Simulation summary

According to DD-RSH-CAM, oxygen in an interstitial position (O_i) in InAlP2 (P-4m2, #115) has a d_NN(O–P) at q = 0 of 1.58 Å and a d_NN(O–Al) at q = -2 of 1.81 Å.